When Cs₂TeI₄ in I4/mmm, #139 is calculated with PET-MAD-S 1.6 (machine-learned potential), the elastic constant C44 is 4.68 GPa, the Poisson's ratio (Hill average) is 0.235, the longitudinal speed of sound in a polycrystal is 1.811 km/s, the transverse speed of sound in a polycrystal is 1.066 km/s and the elastic Debye temperature is 93.52 K. We ran DFT (PBEsol) on BiGaS₄ in Cmmm, #65 and found that its density of states within about 0.2 eV of the Fermi level is 0.638 states/eV per atom. We ran HSE06 hybrid DFT on HgCd₃S₂Se₂ in R3m, #160 (+2% biaxial strain in the (10-10) plane) (remark: without LO-TO splitting) and found that its top optical phonon is 280 cm⁻¹. We ran r2SCAN meta-GGA on Sn₃Ge₂SiN₈ in R3m, #160 and found that its volume is 11.2 Å³ per atom. When GaLi₂BS₄ in I4̄, #82 is calculated with DFT (PBEsol), the elastic constant C13 is 49.98 GPa, the elastic constant C33 is 71.54 GPa, the elastic constant C44 is 43.19 GPa, the Poisson's ratio (Hill average) is 0.294, the longitudinal speed of sound in a polycrystal is 5.893 km/s and the transverse speed of sound in a polycrystal is 3.185 km/s. We ran AM05 on Hf2W3Mn in R-3m and found that its density of states within about 0.2 eV of the Fermi level is 0.568 states/eV per atom. We ran DFT-LDA on TiZrTe₄ in P2/m, #10 (+1.8% shear strain between [010] and [100]) (remark: without LO-TO splitting) and found that its top optical phonon is 254 cm⁻¹. When CdAuNi₂ in P4/mmm, #123 (+1% uniaxial strain along [100]) is calculated with r2SCAN meta-GGA, the volume is 14.2 Å³ per atom. When CuSc₂Si₂ in P4/mbm, #127 is calculated with WC, the volume is 16.2 Å³ per atom. When Ru₂O₃ (ruthenium(III) oxide) in Immm, #71 is calculated with r2SCAN meta-GGA, the density is 7.513 g/cm³, the mean distance to the nearest neighbour is 2.050 Å, the lattice constant a is 3.195 Å, the lattice constant b is 4.096 Å, the lattice constant c is 8.449 Å and the mean distance from the Ru site to its 6 nearest neighbours is 2.062 Å. When gamma-triphosphorus pentanitride (at 8 GPa) is calculated with r2SCAN meta-GGA, the longest distance from N to its first shell of neighbours is 1.729 Å and the change in volume is -5.433 %. When Ga₃Pd in Cmcm, #63 is calculated with r2SCAN meta-GGA, the energy of formation is -0.24 eV per atom. We ran HSE06+BSE on CaAg₂GeCl₆ in R3, #146 and found that its binding energy of the lowest direct exciton is 0.968 eV, its energy of the lowest bright exciton is 3.586 eV and its refractive index at 589 nm with excitons is 2.110. We ran DFT (PBEsol) on In₂RbCsI₄ in C2, #5 and found that its hole mass (harmonic mean over directions) is 0.550 m_e, its shear modulus (Hill average) is 2.98 GPa, its Young's modulus (Hill average) is 8.09 GPa, its highest zone-centre vibration of the computed cell is 93.36 cm⁻¹, its energy of mixing from CsInI2 and RbInI2 in the C2/c structure is 4.802 meV/atom and its Poisson's ratio (Hill average) is 0.359. We ran DFT (PBEsol) on SnPd₅ in C2, #5 (remark: doubtful: it relaxed to a cell whose proportions differ from the given one's by over 8%) and found that its volume is 15.3 Å³ per atom. When NiV₅ in P2/m, #10 is calculated with MACE-MPA-0 (machine-learned potential), the volume is 13.0 Å³ per atom. We ran r2SCAN meta-GGA on HfK₂TeO₆ in Fm3̄m, #225 (+1.2% uniaxial strain along [001]) and found that its lowest optical phonon at the zone centre (negative if imaginary) is 138.2 cm⁻¹, its mean electronic relative permittivity is 3.867, its long-wavelength refractive index (mean over directions) is 1.967 and its birefringence (extraordinary less ordinary index) is 0.005. When ScGe₂SbS₅ in Cm, #8 is calculated with HSE06 hybrid DFT, the lowest optical phonon at the zone centre (negative if imaginary) is -112.8 cm⁻¹. We ran r2SCAN+D4 on GaCuK₂F₆ in C2/m, #12 and found that its mean electron mass is 0.80 electron masses. When Sc₆Se₅S in P6̄2m, #189 is calculated with DFT (PBEsol), the volume is 19.4 Å³ per atom. When Si₇C in I4̄2m, #121 is calculated with HSE06 hybrid DFT, the calculated band gap is 0.98 eV. We ran MACE-MPA-0 (machine-learned potential) on SnCu₂Sr in R3̄m, #166 and found that its elastic constant C44 is 17.02 GPa, its Poisson's ratio (Hill average) is 0.273, its longitudinal speed of sound in a polycrystal is 3.777 km/s, its transverse speed of sound in a polycrystal is 2.110 km/s and its elastic Debye temperature is 243.4 K. We ran r2SCAN meta-GGA on SrCaSSe in R3m and found that its volume is 26.9 Å³ per atom. We ran HSE06 hybrid DFT on Cd₂CuAs₂O₈ in P1̄, #2 and found that its volume is 13.9 Å³ per atom.